1. a-InGaZnO4 model prepared by cooling at 270 K/ps, O atom (neighbours Zn at 2.01 Å (which has 3 O), Ga at 2.02 Å (4 O), Zn at 2.08 Å (4 O), In at 2.19 Å (5 O); 2.51 Å from the defect) at an O vacancy holding one H (charge +1; as H on metal; the missing O was bonded to 1 In, 1 Ga and 1 Zn; nearest metals Ga at 1.8 Å, Zn at 1.9 Å, In at 2.2 Å, Zn at 3.2 Å and Ga at 3.2 Å): r²SCAN ΔSCF (remark: not checked against measurements; a learned potential made the glass; without the cell's charged background, about 0.2 eV higher per unit of positive charge) XPS chemical shift ΔEb of the O 1s level relative to its mean in the defect-free film -0.08 eV
2. amorphous Ga-Zn oxide (Ga:Zn = 1:1), O atom (neighbours Ga at 1.90 Å (which has 4 O), Zn at 1.97 Å (3 O), Zn at 2.05 Å (4 O), Zn at 2.13 Å (4 O); 3.48 Å from the defect) at interstitial H (charge -1; as H on metal; nearest metals Zn at 1.7 Å, Zn at 1.9 Å, Zn at 2.3 Å, Zn at 2.8 Å and Zn at 3.0 Å): LAK ΔSCF on r²SCAN geometries (remark: not checked against measurements; a learned potential made the glass; usually not the lowest form at this charge; includes a lasting rearrangement of the glass; without the cell's charged background, about 0.2 eV higher per unit of positive charge) XPS chemical shift ΔEb of the O 1s level relative to its mean in the defect-free film 0.25 eV
3. amorphous HfO2 on amorphous Al2O3, O atom (bonded to 1 Al at 1.75 Å and 2 Hf at 2.08 to 2.13 Å; 2.1 Å from the defect's centre; 0.6 Å into the amorphous Al2O3 from the interface) at an O vacancy (charge +2; 1.9 Å into the amorphous Al2O3 from the interface) in a stack: r²SCAN ΔSCF on HSE06 geometries (remark: atoms' shifts narrowly missed their lab check; one small model of the interface; includes a wider rearrangement of the stack) EB(O 1s, with defect) − EB(O 1s, same atom without defect) 0.31 eV
4. amorphous Si3N4 with 4.3 NH2 and 4.3 NH per nm², O atom (in C5HF6O2, which has no bond to the surface; bonded to C; accepting an H bond from N; one of 2 alike) of reacted hexafluoroacetylacetone (enol) (split into C5HF6O2 (with no bond to the surface) and H (on N)), coverage 0.86 per nm²: HSE06 ΔSCF on r²SCAN+rVV10 geometries (remark: not checked against measurements; one small patch, and a learned potential made the glass; the surface is metastable, as it has a lower form; other products may be lower) core-level O 1s binding-energy shift (relative to O bonded to C in gaseous Hhfac) -3.77 eV